PdInGa<sub>5</sub> [P4/mmm, tetragonal] by r2SCAN -> Pd-4d N(E<sub>F</sub>) per eV per Pd atom 0.23, In-5s N(E<sub>F</sub>) per eV per In atom 0.10, In-5p N(E<sub>F</sub>) per eV per In atom 0.26, Ga-4s N(E<sub>F</sub>) per eV per Ga atom 0.11, Ga-4p N(E<sub>F</sub>) per eV per Ga atom 0.33
Mg<sub>7</sub>Ag<sub>3</sub> [C2/m, monoclinic] by r2SCAN -> Ag-4d N(E<sub>F</sub>) per eV per Ag atom 0.018